Computed values

| Crystal | Symmetry | Functional | V/N [A^3/atom] |
|---|---|---|---|
| Cd5Be3S7Te | Cm | HSE06 hybrid DFT | 21.7 |